Formula	Case	Functional	Remark	SAM formation energy per molecule vs the unfunctionalized surface and gas-phase precursor (negative if exothermic) [eV]
bare Cu(111)	ordered monolayer of the carboxylic acid C13H26O2 (R-COOH → RCOO* + ½ H2, R = dodecyl), 5.21 molecules per nm², 2 per cell	optB88-vdW on rev-vdW-DF2 geometries	not checked against measurements	-2.08